Simulation summary

Compound  Symmetry  Case  Theory  Result
monoclinic LaCuTeS  P21/c  -  r2SCAN  mean κ_lat at 300 K with no phonon–isotope scattering (r2SCAN phonon BTE) 1.77 W/mK; r2SCAN BTE 4ph share of heat-carrying phonon scattering at T = 300 K 10 %
monoclinic Sr2LaSbO6  P21/c  -  r2SCAN  mean κ_lat at 300 K with no phonon–isotope scattering (r2SCAN phonon BTE) 2.26 W/mK; r2SCAN BTE 4ph share of heat-carrying phonon scattering at T = 300 K 13 %
marcasite-type osmium diantimonide  -  -  r2SCAN  mean κ_lat at 300 K with no phonon–isotope scattering (r2SCAN phonon BTE) 26.39 W/mK; r2SCAN BTE 4ph share of heat-carrying phonon scattering at T = 300 K 6 %
delafossite YCuO2  R-3m  -  r2SCAN  mean κ_lat at 300 K with no phonon–isotope scattering (r2SCAN phonon BTE) 20.60 W/mK; r2SCAN BTE 4ph share of heat-carrying phonon scattering at T = 300 K 15 %
fluorite-type radium fluoride  -  -  r2SCAN  mean κ_lat at 300 K with no phonon–isotope scattering (r2SCAN phonon BTE) 8.63 W/mK; r2SCAN BTE 4ph share of heat-carrying phonon scattering at T = 300 K 11 %
LiBiPd2O4  P4/nmm  -  r2SCAN  mean κ_lat at 300 K with no phonon–isotope scattering (r2SCAN phonon BTE) 13.70 W/mK; r2SCAN BTE 4ph share of heat-carrying phonon scattering at T = 300 K 4 %
SrGeOSe2  P212121  -  r2SCAN  mean κ_lat at 300 K with no phonon–isotope scattering (r2SCAN phonon BTE) 1.08 W/mK; r2SCAN BTE 4ph share of heat-carrying phonon scattering at T = 300 K 8 %
monoclinic LaSiP3  P21/c  -  r2SCAN  mean κ_lat at 300 K with no phonon–isotope scattering (r2SCAN phonon BTE) 4.17 W/mK; r2SCAN BTE 4ph share of heat-carrying phonon scattering at T = 300 K 5 %
LuCuS2  Pnma  -  r2SCAN  mean κ_lat at 300 K with no phonon–isotope scattering (r2SCAN phonon BTE) 2.04 W/mK; r2SCAN BTE 4ph share of heat-carrying phonon scattering at T = 300 K 18 %
wurtzstannite CZTS  -  -  r2SCAN  mean κ_lat at 300 K with no phonon–isotope scattering (r2SCAN phonon BTE) 8.94 W/mK; r2SCAN BTE 4ph share of heat-carrying phonon scattering at T = 300 K 17 %
zircon-type lutetium orthovanadate  I41/amd  -  r2SCAN  mean κ_lat at 300 K with no phonon–isotope scattering (r2SCAN phonon BTE) 6.87 W/mK; r2SCAN BTE 4ph share of heat-carrying phonon scattering at T = 300 K 7 %
rhombohedral Dy2MgO2Cl4  R-3m  temperature: 300  r2SCAN+rVV10  mean κ_lat at 300 K with no phonon–isotope scattering (r2SCAN phonon BTE) 9.13 W/mK; r2SCAN BTE 4ph share of heat-carrying phonon scattering at T = 300 K 7 %; phonon MFP at 50% of cumulative κL at 300 K from the Boltzmann transport equation with r2SCAN 34.4 nm
Ir2S3  Pbcn  -  r2SCAN  mean κ_lat at 300 K with no phonon–isotope scattering (r2SCAN phonon BTE) 28.46 W/mK; r2SCAN BTE 4ph share of heat-carrying phonon scattering at T = 300 K 3 %
orthorhombic Li2MgPdO3  Pmmm  temperature: 300  r2SCAN  mean κ_lat at 300 K with no phonon–isotope scattering (r2SCAN phonon BTE) 12.47 W/mK; r2SCAN BTE 4ph share of heat-carrying phonon scattering at T = 300 K 7 %; phonon MFP at 50% of cumulative κL at 300 K from the Boltzmann transport equation with r2SCAN 20.3 nm
rhombohedral CoSc7Cl12  R-3  -  r2SCAN  mean κ_lat at 300 K with no phonon–isotope scattering (r2SCAN phonon BTE) 1.68 W/mK; r2SCAN BTE 4ph share of heat-carrying phonon scattering at T = 300 K 6 %
tetragonal BaZn7S8  P-4m2  temperature: 300  r2SCAN  mean κ_lat at 300 K with no phonon–isotope scattering (r2SCAN phonon BTE) 5.38 W/mK; r2SCAN BTE 4ph share of heat-carrying phonon scattering at T = 300 K 13 %; phonon MFP at 50% of cumulative κL at 300 K from the Boltzmann transport equation with r2SCAN 39.9 nm
monoclinic La2ZnPtO6  P21/c  -  r2SCAN  mean κ_lat at 300 K with no phonon–isotope scattering (r2SCAN phonon BTE) 4.06 W/mK; r2SCAN BTE 4ph share of heat-carrying phonon scattering at T = 300 K 6 %
rhombohedral aluminum fluoride  -  -  r2SCAN  mean κ_lat at 300 K with no phonon–isotope scattering (r2SCAN phonon BTE) 20.63 W/mK; r2SCAN BTE 4ph share of heat-carrying phonon scattering at T = 300 K 7 %